{"compound": "gaseous ZrBr4", "system": "10 Pa in 100 Pa of N2", "method": "r²SCAN-D4//PBE0-D3(BJ)", "remark": "not checked against measurements", "log10 of the equilibrium share of formula units existing as monomer at 100 °C": 0.0, "log10 of the equilibrium share of formula units existing as monomer at 200 °C": 0.0, "log10 of the equilibrium share of formula units existing as monomer at 300 °C": 0.0, "log10 of the equilibrium share of formula units existing as monomer at 400 °C": 0.0}